DFT results

the reaction CH2C(O)CHC(CH2)O* + O* → CH2C(O)CHC(CH)O* + OH* on Ru(10-11)
functional: RPBE//rev-vdW-DF2
activation barrier from the separately adsorbed reactants: 1.84 eV